We ran r²SCAN+rVV10 on AgICl (C2/m) and found that its reflectance (λ = 450 nm) is 30 %, its reflectance (λ = 550 nm) is 40 %, its reflectance (λ = 633 nm) is 47 % and its reflectance (λ = 650 nm) is 47 %.